DFT results

the aqueous cleavage of the Si-Si bond of SiH2(OH)-Si(GeH3)3 (a cluster model of SiGe) by water, 3 further explicit waters, in pure water, direct path with no adduct; ωB97M-V/C-PCM//B3LYP-D4 (remark: this method missed its lab check); Gibbs energy barrier at 25 °C (largest rise from the reactants or any minimum reached first): 93.6 kJ/mol; log10 of the Eyring rate per bond in s⁻¹ (25 °C, in pure water): -3.6
Ge-H hydrolysis of GeH(GeH$_3$)$_2$-H by H2O (Ge cluster model, aqueous), no further explicit waters, etchant at 1 mol/L, direct path with no adduct; ωB97M-V/C-PCM//B3LYP-D4 (remark: this method missed its lab check; ωB97M-V's barriers for Ge and SiGe are far above those from measured etch rates); Gibbs energy barrier at 25 °C (largest rise from the reactants or any minimum reached first): 212.8 kJ/mol; log10 of the Eyring rate per bond in s⁻¹ (25 °C, in pure water): -24.5